monoclinic ZrO2 (P21/c), Sc on Zr's site next to Y on Zr's site, charge -1, spin 1/2, about C1 symmetry, nucleus: Sc with 7 O at 2.08 to 2.28 Å, part of the defect, 2.15 Å from the atom with the most spin by r2SCAN on HSE06 geometries (remark: transition-metal guests' couplings missed their lab check; this charge is never the stable one) => isotropic ⁴⁵Sc hyperfine coupling constant A_iso -15.7 MHz, ⁴⁵Sc dipolar hyperfine coupling constant T (A∥ = a_iso + 2T) 0.30 MHz
wurtzite gallium(III) nitride, Sc_Ga–N_i center, charge 0, spin 1/2, about C1 symmetry, nucleus: Sc with 5 N at 2.01 to 2.16 Å, part of the defect, 2.01 Å from the atom with the most spin by DFT-HSE06 (remark: transition-metal guests' couplings missed their lab check) => isotropic ⁴⁵Sc hyperfine coupling constant A_iso -11.5 MHz, ⁴⁵Sc dipolar hyperfine coupling constant T (A∥ = a_iso + 2T) 2.79 MHz
rock-salt magnesia, Al_Mg–Sc_Mg center, charge +1, spin 1/2, about C2v symmetry, nucleus: Sc with 6 O at 2.13 to 2.20 Å, part of the defect and with the most spin by DFT-HSE06 (remark: transition-metal guests' couplings missed their lab check; the orbital term is left out, and may be large) => isotropic ⁴⁵Sc hyperfine coupling constant A_iso -58.5 MHz, ⁴⁵Sc dipolar hyperfine coupling constant T (A∥ = a_iso + 2T) -35.6 MHz
monoclinic HfO2 (P21/c), N on O's site next to Sc on Hf's site, charge -1, spin 1/2, on the O site with 4 Hf at a mean 2.20 Å, about C1 symmetry, nucleus: Sc with 6 O at 2.02 to 2.24 Å and 1 N at 2.53 Å, part of the defect, 2.53 Å from the atom with the most spin by PBEsol on HSE06 geometries (remark: transition-metal guests' couplings missed their lab check; this charge is never the stable one) => isotropic ⁴⁵Sc hyperfine coupling constant A_iso -1.41 MHz, ⁴⁵Sc dipolar hyperfine coupling constant T (A∥ = a_iso + 2T) 5.71 MHz
wurtzite aluminium nitride, Sc_Al–Si_Al center, charge 0, spin 1/2, about C1 symmetry, nucleus: Sc with 4 N at 2.05 to 2.13 Å, part of the defect and with the most spin by DFT-HSE06 (remark: transition-metal guests' couplings missed their lab check; the orbital term is left out, and may be large) => isotropic ⁴⁵Sc hyperfine coupling constant A_iso 70.2 MHz, ⁴⁵Sc dipolar hyperfine coupling constant T (A∥ = a_iso + 2T) 35.7 MHz